DFT results

NdS (100) on top of VTc (100) by r2SCAN+rVV10 → W_sep 2.18 J/m^2, shortest distance across the interface 2.45 Å, work function of NdS minus that of VTc -1.71 eV
TiSe₂ (0001) on top of MoSe₂ (0001) by r2SCAN+rVV10 (remark: this method failed a lab check: work of separation) → W_sep 0.31 J/m^2